derived from diffusion Monte Carlo on cohesion (with LDA's fixed nodes) and from the RPA on formation and cohesion (on r2SCAN's orbitals) predicts that BaMg$_2$P$_2$ (P$\bar{3}$m1, No. 164) has a shortfall of the RPA's cohesive energy of 0.07 eV per atom.

derived from diffusion Monte Carlo on cohesion (with LDA's fixed nodes) and from the RPA on formation and cohesion (on r2SCAN's orbitals) gives Mg2Al2Se4S (P-3m1) a shortfall of the RPA's cohesive energy of 0.26 eV per atom.

derived from diffusion Monte Carlo on cohesion (with LDA's fixed nodes) and from the RPA on formation and cohesion (on r2SCAN's orbitals) predicts that diamond cubic silicon (Fd$\bar{3}$m, No. 227) has a shortfall of the RPA's cohesive energy of 0.18 eV per atom.

derived from diffusion Monte Carlo on cohesion (with LDA's fixed nodes) and from the RPA on formation and cohesion (on r2SCAN's orbitals) gives Ca2Mg(CO3)3 (P31c) a shortfall of the RPA's cohesive energy of 0.31 eV per atom.